DFT results

crystal & system & theory & remark & length of the shortest ruthenium–ruthenium bond [angstrom] & maximum bond distance r$_{max}$(Ru–Ru) [angstrom] & interatomic distance of the Ru-Cl bond (substrate to adsorbate) [angstrom] \\
\hline
Ru(0001), with a quarter layer of O in hcp hollows (2×2) & surface Ru atom (bonded to 9 Ru, and to Cl of the adsorbate; 1.2 Å below the adsorbate-free surface's top heavy atom) beside intact adsorbed GeCl4, coverage 0.99 per nm² & r2SCAN+rVV10 & at best metastable, as a reacted form is lower & 2.58 & 2.72 & 2.52 \\